[HSE06 ΔSCF on r2SCAN geometries] molybdenite (MoS2) [P63/mmc, no. 194], P_S–Vac_Mo, 2H polytype, at the measured lattice, charge -3, atom: Mo with 5 S at 2.36 to 2.42 Å and 1 P at 2.47 Å, 2.5 Å from the defect (remark: such values missed their lab check, which had only other elements; an unsure alignment): ΔBE(Mo 3d) vs. defect-free bulk = -1.99 eV